Calculations on Ag2BaGeS3Se in P2_1, #4 (-3% isotropic strain within the (100) plane) with HSE06 yield a distance from Se to its farthest first-shell neighbor of 2.953 Å and an ε_zz (z normal to the (100) plane) of 4.748 %.